DFT results

Ba2InNbO6(110) in Fm-3m, terminated by 2 O over Ba2InNbO2 by r2SCAN meta-GGA → ESS − EV (filled surface states) 0.44 eV, lowest empty surface level below the bottom of the conduction band 1.53 eV, half the trace of the surface stress tensor (tensile positive) -0.1 N/m
alpha-GaF3(11-20), terminated by 2 F over F by r2SCAN meta-GGA → ESS − EV (filled surface states) 1.86 eV, half the trace of the surface stress tensor (tensile positive) -0.1 N/m
Ba3ZrSn2O9(01-12) in P-3m1, terminated by a half-occupied layer of O over BaSnO, 2 O and BaZrO by r2SCAN meta-GGA → ESS − EV (filled surface states) 0.49 eV, half the trace of the surface stress tensor (tensile positive) 0.6 N/m
MgCN2(10-14) in R-3m, terminated by N over MgC by r2SCAN meta-GGA → ESS − EV (filled surface states) 0.75 eV, half the trace of the surface stress tensor (tensile positive) -1.5 N/m
Y3NbO7(102) in P-1, terminated by O over O and O by r2SCAN meta-GGA → ESS − EV (filled surface states) 0.33 eV, lowest empty surface level below the bottom of the conduction band 0.17 eV, half the trace of the surface stress tensor (tensile positive) 2.5 N/m
BaSi2O5 in C2/c, (100) surface, ending in half a plane of O over half a plane of SiO, half a plane of SiO, half a plane of O and O by r2SCAN meta-GGA → ESS − EV (filled surface states) 1.17 eV, half the trace of the surface stress tensor (tensile positive) -0.7 N/m
inverse trirutile V2WO6(100), terminated by 3 O over V2W by r²SCAN+U → ESS − EV (filled surface states) 0.29 eV, half the trace of the surface stress tensor (tensile positive) 0.5 N/m
Hf(SeO3)2(10-2) in P2_1/c, terminated by a half-occupied layer of HfSe2 over O by r2SCAN meta-GGA → ESS − EV (filled surface states) 0.61 eV, half the trace of the surface stress tensor (tensile positive) 0.5 N/m